Simulation summary

1. half-Heusler ZrIrAs: r²SCAN calculated E_g 0.66 eV
2. β-sodium gallate, (010) facet, 7.2 Å thick: HSE03 calculated E_g 3.79 eV
3. InGaAlP3 [Cc, no. 9], (010) facet, 5.9 Å thick: WC calculated E_g 0.70 eV
4. Ca2PdAu [P21/m], (010) surface, 4.5 Å film: HSE06 calculated E_g 0.00 eV
5. BaPo [Fm-3m], (110) surface, 12.5 Å film: r2SCAN+D4+SOC calculated E_g 0.95 eV
6. Ca2YAg [P4mm, no. 99], (110) facet, 12.9 Å thick: MGGAC calculated E_g 0.00 eV
7. HfTi2MoN4 [P-3m1, no. 164], (11-20) facet, 5.9 Å thick: HSE06 calculated E_g 0.00 eV
8. YCuOS [P4/nmm, no. 129]: HSE06 calculated E_g 2.68 eV
9. ordered MgGeP0.5Sb0.5As [C2, no. 5]: r2SCAN0 calculated E_g 2.23 eV
10. TiWO5 [Cm, no. 8], (010) facet, 7.6 Å thick: HISS calculated E_g 4.45 eV
11. La4Sn2O [I4/mmm, no. 139], (100) facet, 9.6 Å thick: HSE12s calculated E_g 0.00 eV
12. ScHfAg [Pnma]: WC calculated E_g 0.00 eV
13. Y2Pt6P [R-3m, no. 166], (10-11) facet, 14.0 Å thick: HISS calculated E_g 0.00 eV
14. ordered Ga0.5Al0.5Bi [R3m, no. 160], (11-20) facet, 4.5 Å thick: HISS calculated E_g 1.47 eV
15. Ti6O [Cmmm, no. 65], (010) facet, 12.2 Å thick: GGA-PBEsol calculated E_g 0.00 eV
16. KAuO2 (potassium aurate) [Cmcm, no. 63], (100) facet, 4.3 Å thick: HSE06 calculated E_g 3.46 eV
17. AgCd2AlS4 [I-42m, no. 121]: WC calculated E_g 1.25 eV
18. V8Cr [I4/mmm], (100) surface, 4.4 Å film: LDA calculated E_g 0.00 eV
19. La2H5 [I41/amd, no. 141], (110) facet, 5.8 Å thick: HISS calculated E_g 0.00 eV
20. ordered Hg0.25Zn0.75S [Amm2, no. 38]: WC calculated E_g 1.20 eV
21. NbTe2 (niobium ditelluride) [P63/mmc, no. 194], two-dimensional crystal, number of layers: 2: HSE06+D3(BJ) calculated E_g 0.00 eV; vs observed: bulk NbTe2 (phase not stated): band gap 0 eV (metallic, no gap)
22. BaSiTe3 [P-1, no. 2]: HSEsol calculated E_g 1.44 eV
23. Ta4ReWMn2 [Pmm2, no. 25]: HSE06 calculated E_g 0.00 eV
24. Ag2GeSTe2 [Cmc21], (100) surface, 6.5 Å film: HSE06 calculated E_g 1.66 eV